Calculations on BaHfKO6Ta in P4/nmm with r²SCAN yield a volume per atom of 13.7 A^3/atom. With HSE06, we obtain for Ba2O6TaTl in Fm-3m a volume per atom of 14.9 A^3/atom.